1. Ti2ZrNbGe2Si6 in C222, +1.6% biaxial strain in the (010) plane: PW91 (remark: doubtful: it includes the strain energy of another functional's geometry) total energy per atom referenced to zero strain -5.678 meV atom⁻¹
2. rhombohedral RuCu4Al10 in #166, (0001) plane strained biaxially by +1.6%: PBEsol unit-cell edge length a 4.122 angstrom, c-axis lattice parameter 49.58 angstrom, calculated density 4.268 g cm⁻³, mean nearest-neighbour (NN) spacing 2.489 angstrom, shortest Cu–X distance (X in the first shell) 2.475 angstrom, d_max from Cu to its first coordination shell 2.548 angstrom